Computed values

- AlNbO4 (space group F-43m): DFT-PBEsol mean electron mass 2.30 m_e
- Na$_2$LiRhCl$_6$ (space group #146): optB88-vdW (remark: doubtful) mean electron mass 3.90 m_e
- SnSi5C6 (space group P3m1): DFT (LDA) mean electron mass 0.45 m_e
- K5AgO2S (space group P4/mmm): SCAN+rVV10 mean electron mass 1.09 m_e
- Sr$_2$TiPtO$_6$ (space group #87): DFT-r2SCAN (remark: doubtful) mean electron mass 0.39 m_e
- KNaLiVS$_4$ (space group #82): WC mean electron mass 1.30 m_e
- NaAlSbH (space group #160): DFT-r2SCAN mean electron mass 0.34 m_e
- LiScRhSb (space group #216): mBEEF mean electron mass 0.46 m_e
- Ga$_6$P$_3$As$_2$Sb (space group #25): HSEsol mean electron mass 0.13 m_e
- RbKCa$_2$As$_2$ (space group #99): DFT-HSE06 mean electron mass 0.24 m_e
- K$_2$AgRhH$_6$ (space group #164): LAK mean electron mass 0.63 m_e
- PbSn$_4$O$_9$ (space group #5): r2SCAN+rVV10 mean electron mass 1.40 m_e